## Pd2CuAg6 (space group C2/m)
DFT-r2SCAN results
interband ε2 at 3 eV: 7.2
interband ε2 at 5 eV: 3.9